Task: estimate the r²SCAN+rVV10 result for MnCaBaTe3 in #62.
Answer: average on-site force constant of Ba 61 N/m, average on-site force constant of Ca 34 N/m, average on-site force constant of Mn 99 N/m and average on-site force constant of Te 76 N/m

Task: estimate the r²SCAN + SOC result for Sn4Te3Se in Cmmm (remark: The undoped crystal's own electrons and holes change the coefficient by 10 μV/K or more up to 10¹⁹ per cm³ at 300 K, up to 10¹⁹ at 600 K and up to 10²⁰ at 900 K, and the second set's often at heavier doping and lower temperature too. Those values, of which some even have their sign reversed, hang on the overlap, and on giving electrons and holes the same relaxation time. r2SCAN can close a real gap. HSE06 gives these bands no gap).
Answer: intrinsic electrical conductivity in the a direction divided by the relaxation time at 300 K 3.2 ×10¹⁸ per Ω m s, intrinsic electrical conductivity in the a direction divided by the relaxation time at 600 K 5.8 ×10¹⁸ per Ω m s, intrinsic electrical conductivity in the a direction divided by the relaxation time at 900 K 11 ×10¹⁸ per Ω m s, undoped electrical conductivity over relaxation time along the b axis at 300 K 2.1 ×10¹⁸ per Ω m s, undoped electrical conductivity over relaxation time along the b axis at 600 K 4.2 ×10¹⁸ per Ω m s and undoped electrical conductivity over relaxation time along the b axis at 900 K 8.9 ×10¹⁸ per Ω m s

Task: estimate the r²SCAN result for ordered Sr0.5Ca1.5Si in #26.
Answer: rms displacement u_rms of Sr along [100] at T = 298 K 0.119 Å, Sr rms displacement from equilibrium along b, ⟨u_b²⟩^(1/2), at 298 K 0.116 Å, root-mean-square displacement of strontium along the c axis at 298 K 0.106 Å, rms displacement u_rms of Ca along [100] at T = 298 K 0.118 Å, Ca rms displacement from equilibrium along b, ⟨u_b²⟩^(1/2), at 298 K 0.111 Å and root-mean-square displacement of calcium along the c axis at 298 K 0.122 Å

Task: estimate the r²SCAN+U result for VTa3O8 in #8 (remark: has imaginary modes; without LO-TO splitting).
Answer: highest Γ-point phonon frequency 891 1/cm

Task: estimate the r²SCAN result for VLa4OSe6 in #186 (T/K = 300).
Answer: cutoff frequency for 50% of the phonon heat transport 45 1/cm and cutoff frequency for 90% of the phonon heat transport 132 1/cm

Task: estimate the r²SCAN result for double perovskite MgLa2GeO6.
Answer: per cent change in a-axis length for a unit-cell volume change of 1 per cent 0.33 and linear strain along c (%) per 1% increase in volume 0.33

Task: estimate the r²SCAN+rVV10 result for Ba2OI2 in Ibam.
Answer: Ba–O nearest-neighbor distance 2.51 Å and Ba–I nearest-neighbor distance 3.59 Å

Q: What does r²SCAN give for ordered AgTe0.5S1.5 in #9?
A: The static k value is 12.4.

Task: estimate the r²SCAN + SOC result for free holes in ordered Hg0.5Cd0.5Se0.5S0.5 in #160 (remark: The undoped crystal's own electrons and holes change the coefficient by 10 μV/K or more up to 10¹⁸ per cm³ at 300 K, up to 10¹⁹ at 600 K and up to 10²⁰ at 900 K, and the second set's often at heavier doping and lower temperature too. Those values, of which some even have their sign reversed, hang on the gap, and on giving electrons and holes the same relaxation time. r2SCAN usually makes a gap too narrow. HSE06 gives these bands a gap of 0.58 eV).
Answer: thermoelectric power (TEP) at 900 K with doping of 1e+18 per cubic centimetre -91 uV/K, thermoelectric power (TEP) at 900 K with doping of 1e+19 per cubic centimetre 14 uV/K, thermoelectric power (TEP) at 900 K with doping of 1e+20 per cubic centimetre 255 uV/K and thermoelectric power (TEP) at 900 K with doping of 1e+21 per cubic centimetre 124 uV/K

Q: What does r²SCAN give for V2SiO7 in #205?
A: The E_form is -2.58 eV/atom.

Task: estimate the r²SCAN result for ScBiO4 in #65 (T/K = 300).
Answer: median mean free path of heat-carrying phonons 56 nm, median phonon group velocity (heat-carrying modes) 3.3 km s⁻¹ and median lifetime of the phonons responsible for heat conduction 17 ps

Q: What does r²SCAN give for FeGe in C2/m?
A: The rms displacement u_rms of Fe along [100] at T = 298 K is 0.079 Å, the Fe rms displacement from equilibrium along b, ⟨u_b²⟩^(1/2), at 298 K is 0.075 Å, the root-mean-square displacement of iron along the c axis at 298 K is 0.070 Å, the rms displacement u_rms of Ge along [100] at T = 298 K is 0.083 Å, the Ge rms displacement from equilibrium along b, ⟨u_b²⟩^(1/2), at 298 K is 0.086 Å and the root-mean-square displacement of germanium along the c axis at 298 K is 0.081 Å.

Task: estimate the r²SCAN result for CaGe4O9 in #5 (remark: signs depend on the cell's orientation).
Answer: second-order NLO tensor element d22 0.44 pm/V, second-order NLO tensor element d14 -0.37 pm/V, second-order NLO tensor element d23 -0.32 pm/V and second-order NLO tensor element d16 -0.16 pm/V

Task: estimate the r²SCAN+rVV10 result for Ba(PF6)2 in P-4m2.
Answer: calculated smallest direct band-gap energy Eg,dir 8.55 eV

Q: What does r²SCAN give for GaInBa2O5 in #74?
A: The wavenumber of the most intense infrared band is 238 1/cm, the maximum IR mode intensity is 963 km/mol, the total infrared intensity is 5981 km/mol and the highest polar LO phonon frequency is 796 1/cm.

Q: What does r²SCAN+U and HSE06 give for Co2La3CaO8 in #8 (remark: signs depend on the cell's orientation)?
A: The piezoelectric polarisation per unit strain, e31 is -0.18 C m⁻², the piezoelectric polarisation per unit strain, e32 is -0.15 C m⁻², the piezoelectric polarisation per unit strain, e33 is -0.25 C m⁻² and the piezoelectric polarisation per unit strain, e35 is 0.09 C m⁻².

Task: estimate the r²SCAN result for Ti6Rb2O13 in #12.
Answer: lattice vibrational free energy at 50 K 68 meV atom⁻¹, lattice vibrational free energy at 100 K 66 meV atom⁻¹, lattice vibrational free energy at 200 K 58 meV atom⁻¹, lattice vibrational free energy at 298 K 42 meV atom⁻¹, lattice vibrational free energy at 600 K -43 meV atom⁻¹ and lattice vibrational free energy at 1000 K -210 meV atom⁻¹

Q: What does r²SCAN+U give for CoSn(BO3)2 in R-3 (at 300 K)?
A: The median mean free path of heat-carrying phonons is 57 nm, the median phonon group velocity (heat-carrying modes) is 3.9 km s⁻¹ and the median lifetime of the phonons responsible for heat conduction is 13 ps.

Task: estimate the r²SCAN+U result for CrSrF5 in #15.
Answer: average vibrational frequency of the strontium atoms 149 1/cm, average vibrational frequency of the chromium atoms 340 1/cm and average vibrational frequency of the fluorine atoms 285 1/cm

Q: What does r²SCAN give for MgPtTaO6 in P42nm (remark: without LO-TO splitting)?
A: The highest Γ-point phonon frequency is 817 1/cm.

Q: What does r²SCAN give for ordered Mg0.5Cd0.5SiP2 in #82 (T/K = 300)?
A: The phonon frequency below which 50% of the heat is carried for a grain size of 100 nm is 102 1/cm and the phonon frequency below which 90% of the heat is carried for a grain size of 100 nm is 234 1/cm.

Q: What does r²SCAN+U give for Mn2Ca3Si3O12 in #88?
A: The lattice vibrational free energy at 50 K is 82 meV atom⁻¹, the lattice vibrational free energy at 100 K is 81 meV atom⁻¹, the lattice vibrational free energy at 200 K is 75 meV atom⁻¹, the lattice vibrational free energy at 298 K is 63 meV atom⁻¹, the lattice vibrational free energy at 600 K is -8 meV atom⁻¹ and the lattice vibrational free energy at 1000 K is -156 meV atom⁻¹.

Q: What does r²SCAN give for RhBaAsO6 in #149 (T/K = 300)?
A: The median group velocity of heat-carrying phonons along the direction of lowest thermal conductivity is 2.0 km s⁻¹ and the median lifetime of heat-carrying phonons along the direction of lowest thermal conductivity is 14 ps.

Task: estimate the r²SCAN result for GaCoMnTa in #216.
Answer: average on-site force constant of Ta 271 N/m, average on-site force constant of Mn 234 N/m, average on-site force constant of Co 188 N/m and average on-site force constant of Ga 168 N/m